Computed values

r²SCAN predicts that SrSc₂ZrO₆ (space group P4/mmm, #123) has a volume of 13 Å³ per atom.
r²SCAN predicts that GaAl₄PAs₄ (space group R3m, #160) (on the lattice of InAl4PAs4) has a mean distance to the nearest neighbour of 2.465 Å and a mean distance from the Ga site to its 4 nearest neighbours of 2.487 Å.
PET-OMat-S (machine-learned potential) predicts that MnCoNi₁₄ (space group Amm2, #38) (-1.2% uniaxial strain along [010]) has an energy relative to the unstrained cell of 1.300 meV/atom and a uniaxial stress, positive in tension of -3.255 GPa.
TPSS gives InGa₂Sb₃N₆ (space group Amm2, #38) a density of states within about 0.4 eV of the Fermi level of 0.164 states/eV per atom.
r²SCAN gives Co₃Pt₅ (space group Cmmm, #65) (spins ferromagnetic) (remark: doubtful: the run may have ended in a false, metastable or unconverged electronic or spin state) a net magnetic moment of 1.0 μB per atom.
GLLB-SC gives Se₂S (space group P2₁, #4) (-3.6% biaxial strain in the (001) plane) a hole mass (harmonic mean over directions) of 1.252 m_e.
AM05+SOC gives NbMnGa (space group I4mm) (on the lattice of VMnGa) a density of states within about 0.2 eV of the Fermi level of 0.983 states/eV per atom.
r²SCAN predicts that CoNi3Ge2 (space group P4mm) (+1.6% biaxial strain in the (001) plane) has a reflectance at 589 nm of 56.37 %, a refractive index at 589 nm of 3.340, an extinction coefficient at 589 nm of 3.433, a refractive index at 193 nm of 1.379 and an extinction coefficient at 193 nm of 2.048.